r2SCAN+rVV10 gives AmBr2 (Pnma) a me* along c of 0.30 m_0, an effective mass of electrons along the crystallographic a axis of 0.44 m_0 and an electron effective mass along [010] of 0.45 m_0.
r2SCAN+rVV10 predicts that the 121Sb Mössbauer spectrum of CsSbTe2 (P21/c) has an isomer shift at Sb nuclei (InSb standard) of -4.22 mm/s, a Sb Mössbauer quadrupole coupling constant e²qQ of 7.12 mm/s, an antimony electric field gradient (Vzz) of -16.2 ×10²¹ V/m² and an EFG asymmetry parameter η at the Sb site of 0.77.
r2SCAN+rVV10 predicts that LiAuNpTe3 (Cmcm) has a formation energy per atom of -0.83 eV atom⁻¹.
r2SCAN gives Y4CuSe2S (P2/m) a width of the photon-energy range with hyperbolic dispersion of 0.00 eV and an average interband dielectric loss factor ε″ over the 800–2500 nm band of 23.
r2SCAN gives Ca2CuZn2As3 (P63/mmc) a mean Bader basin volume V_Bader of Ca of 13.8 Å^3, a mean Bader basin volume V_Bader of Cu of 16.9 Å^3, a mean Bader basin volume V_Bader of Zn of 15.2 Å^3 and a mean Bader basin volume V_Bader of As of 29.6 Å^3.
r2SCAN predicts that Ni2PdPtGe2 (P4mm) has a formation energy per atom of -0.41 eV atom⁻¹.
r2SCAN+U predicts that Mg2FeO4 (Cmmm) has an average electron effective mass of 1.50 m_0.
r2SCAN gives ScMg2SnC (P4/mmm) a calculated bandgap of 0.00 eV.
r2SCAN gives Na3Zn4F12 (Im-3) a formation energy per atom of -2.60 eV atom⁻¹.
r2SCAN gives ScAu3Al7 (R-3c) a closest Au–Al contact distance of 2.55 Å and a closest Sc–Au contact distance of 3.20 Å.
r2SCAN+rVV10 gives C6H5OF (P2_1) a 2p orbital population per F atom (occupied states) of 5.3 and a band center ε_2p − E_VBM of occupied F states of -5.79 eV.
r2SCAN gives ZrTaFeRu (P4mm) a DOS at the Fermi level of 0.47 per eV per atom.
r2SCAN gives Ta4W3Ru (Pmmm) a DOS at the Fermi level of 0.40 per eV per atom.
r2SCAN gives AcRu2Si2 (I4/mmm) a formation energy per atom of -0.89 eV atom⁻¹.
r2SCAN+rVV10 predicts that Ba(NH3)2S2 (P-1) has a conduction-band effective mass at 11° from the a axis of 0.40 m_0, an electron effective mass at 11° from the b axis of 0.42 m_0 and a me* (⊥ ab) of 10 m_0.
r2SCAN gives Ra4Ni3CoS8 (Amm2) a closest Co–S contact distance of 2.29 Å, a closest Ni–S contact distance of 2.32 Å and a closest Ra–S contact distance of 3.23 Å.